Compound	Space group	System	Functional	Remark	Result	expt.
Sn₂GeSe₆	-	2D slab	GGA-PBE	-	mean in-plane Young's modulus of the sheet 60.00 N/m	-
orthorhombic AuCuSn₈	C222, no. 21	+0.5% biaxial strain in the (001) plane	SevenNet-l3i5 (machine-learned potential)	-	energy relative to the unstrained cell 0.229 meV/atom; mean in-plane stress, positive in tension 0.287 GPa	-
tetragonal NiAg₃	P4/mmm, no. 123	-1.5% uniaxial strain along [110], other dimensions held	GGA-PBEsol	-	mean Fermi velocity 5.494 10⁵ m/s; energy relative to the unstrained cell 1.967 meV/atom; uniaxial stress, positive in tension -2.774 GPa	-
rhombohedral Cr₂SbFeO₆	R3, no. 146	-	PBE+U	-	net magnetic moment 0.9 μB per atom	-
BaHfV2O7	Imma	-	GGA-PBEsol	-	volume 12 Å³ per atom	-
3C-SiC	F-43m	+1.5% biaxial strain in the (001) plane	PBEsol+D3	-	computed smallest direct gap 4.415 eV	unstrained SiC (cubic, F-43m): smallest direct gap 6.0 eV (300 K)
monoclinic Mg₃Zn₃Al₄N₈	C2, no. 5	+1.5% uniaxial strain along [010]	MACE-MPA-0 (machine-learned potential)	-	energy relative to the unstrained cell 1.279 meV/atom; uniaxial stress, positive in tension 2.355 GPa	-
FePtPdNi	Pmmm	-3.6% biaxial strain in the (001) plane, other dimensions held	LDA (VWN)	-	density of states within about 0.2 eV of the Fermi level 0.934 states/eV per atom; mean Fermi velocity 2.886 10⁵ m/s; spin polarisation near the Fermi level -56.13 %; largest spin moment on one atom 3.010 μB	-
SrSn₃O₄	-	2D slab	HSE06	-	computed smallest direct gap 2.277 eV	-
orthorhombic AlB₇As₈	Fmm2, no. 42	-	r²SCAN+D3(BJ)	-	density 3.780 g/cm³; mean distance to the nearest neighbour 1.975 Å; lattice constant a 6.914 Å; lattice constant b 14.90 Å; lattice constant c 11.98 Å; mean distance from the As site to its first shell of neighbours 1.972 Å	-
Rb4RhAuC4	P-3m1	-	MACE-MPA-0 (machine-learned potential)	-	lowest optical phonon at the zone centre (negative if imaginary) 40.90 cm⁻¹	-
zinc-blende CuCl	F-43m	-	GW (G₀W₀@PBE)	-	computed band gap 1.7 eV	band gap 3.4 eV (0 K)
tetragonal W₃MoO₁₂	P4, no. 75	-0.75% biaxial strain in the (001) plane	GGA-PBE	-	computed smallest direct gap 0.666 eV	-
SnZn3O4	P3m1	-	r²SCAN	doubtful: it includes the strain energy of another functional's geometry	formation energy -1.4 eV per atom	-
monoclinic Ni₃Au₂Ag₃Sn₄	P2/m, no. 10	-	GGA-PBE	-	volume 18 Å³ per atom	-
hexagonal LuH₂Cl	P6/mmm, no. 191	-	GGA-PBEsol	-	volume 15 Å³ per atom	-
tetragonal PZT 50/50 (Pb₂ZrTiO₆)	P4/mmm, no. 123	at 2.5 GPa	LDA	doubtful	mean electron effective mass 0.27 electron masses	-
monoclinic ZrGeSi₂O₈	C2, no. 5	-	MACE-MPA-0 (machine-learned potential)	-	lowest optical phonon at the zone centre (negative if imaginary) 56.39 cm⁻¹	-
tetragonal Ca₂BiTaO₆	P4/mmm, no. 123	-	GGA-PBE	-	density of states within about 0.2 eV of the Fermi level 0.104 states/eV per atom	-
zinc-blende cadmium sulfide	-	-	LDA	-	bulk modulus 76 GPa	CdS (wurtzite, P63mc): bulk modulus 62 GPa (298 K)
stishovite (silica)	-	-	SevenNet-0 (machine-learned potential)	-	energy relative to the P41212 structure 198.8 meV/atom	-
CoPt2NiGe4	Pm	+1.6% uniaxial strain along [100], other dimensions held	LAK	-	computed band gap 0.0 eV	-
half-Heusler NiTiSb	-	on the lattice of NiMnSb	GGA-PBEsol	without LO-TO splitting	highest zone-center phonon frequency 241 cm⁻¹	-
orthorhombic Ga₂AlP₃	Cmc2₁, no. 36	+2.4% biaxial strain in the (100) plane, other dimensions held	revPBE	-	mean electron effective mass 0.35 electron masses	-